Simulation summary

HSE06@PBE gives a sheet of lithium bismuth chloride LiBiCl4 (+0.75% biaxial strain in its plane) an electron affinity of 4.43 eV. r2SCAN meta-GGA predicts that a sheet of VCrCl6 has an electron affinity of 5.81 eV. rev-vdW-DF2 gives a sheet of tin platinum selenide SnPtSe4 (+1.2% biaxial strain in its plane) an electron affinity of 4.84 eV. r2SCAN meta-GGA gives a sheet of HfPtS2Se2 an electron affinity of 5.09 eV. revTPSS gives a sheet of platinum tin sulfide PtSn2S6 an electron affinity of 4.83 eV. PBE+D3(BJ) predicts that a sheet of AsSbSTe2 (+1.5% biaxial strain in its plane) (remark: doubtful: the k-points may have missed a band edge, or a crossing of bands) has an electron affinity of 5.19 eV. revPBE+D3(BJ) gives a sheet of gold(I) chloride an electron affinity of 3.63 eV. r2SCAN meta-GGA gives a sheet of CaZnCl4 (+0.75% biaxial strain in its plane) an electron affinity of 3.66 eV. DFT (PBE) gives a sheet of Pt3SSe5 (remark: doubtful) an electron affinity of 4.50 eV. HSE06@PBE gives a sheet of WMoO4 an electron affinity of 4.90 eV. HSE06@PBE predicts that a sheet of Mg3Pb2SiCl18 has an electron affinity of 6.02 eV. WC predicts that a sheet of SnSiO3 has an electron affinity of 1.86 eV. DFT (PBE) gives a sheet of In2Ga4Se3S3 (+6% uniaxial strain along a shortest lattice vector) (remark: doubtful) an electron affinity of 4.37 eV. PW91 gives a sheet of InAsSTe2 (on the lattice of InSbSTe2) (remark: doubtful) an electron affinity of 5.75 eV. DFT (PBE) gives a sheet of hafnium diselenide an electron affinity of 5.06 eV. HSE06 hybrid DFT predicts that a sheet of ordered Sn0.5Ge0.5Se (remark: doubtful) has an electron affinity of 3.06 eV. PBEsol+D3 predicts that a sheet of arsenic selenide has an electron affinity of 3.82 eV. PBE+D4 predicts that a sheet of BiSbTe3 (+1.5% uniaxial strain in its plane, at right angles to a shortest lattice vector) has an electron affinity of 4.35 eV. r2SCAN meta-GGA gives a sheet of Al4TeSe2S (+4% uniaxial strain in its plane, at right angles to a shortest lattice vector) (remark: doubtful) an electron affinity of 3.83 eV. HSE06 hybrid DFT predicts that a sheet of AlI3 (+3% biaxial strain in its plane) has an electron affinity of 3.59 eV. HSE06@PBE predicts that a sheet of MgPbO2 (remark: doubtful) has an electron affinity of 1.85 eV. DFT-LDA gives a sheet of InBiPBr (+4% biaxial strain in its plane) (remark: doubtful) an electron affinity of 5.29 eV. HSE03 gives a sheet of ordered Sn0.5Ge0.5Sb2Te4 (+2% uniaxial strain along a shortest lattice vector) an electron affinity of 4.38 eV. DFT-LDA predicts that a sheet of SnBiInTe4 (-0.75% biaxial strain in its plane) (remark: doubtful) has an electron affinity of 4.69 eV.